DFT results

Q: What does DFT-HSE06 give for ditellurium chloride [Cmcm]?
A: The calculated band-gap energy is 0.44 eV.

Task: estimate the DFT-r2SCAN result for the Nb-Be-Al compound Nb<sub>2</sub>Be<sub>2</sub>Al [Fdd2].
Answer: density ρ 5.68 g/cc, decomposition energy (negative if stable) 30 meV/atom, atomisation energy per atom 5.11 eV/atom and Fermi-level density of states 0.41 per eV per atom

Task: estimate the DFT-r2SCAN result for the Ca-Hg compound Ca<sub>2</sub>Hg [Pnma].
Answer: net magnetic moment μ 0.00 μ_B/atom

Q: What does DFT-r2SCAN give for Lu<sub>3</sub>YSn<sub>2</sub>C<sub>2</sub> (lutetium yttrium tin carbide) [P3m1]?
A: The density ρ is 8.65 g/cc, the decomposition energy (negative if stable) is 22 meV/atom, the atomisation energy per atom is 5.56 eV/atom and the Fermi-level density of states is 0.27 per eV per atom.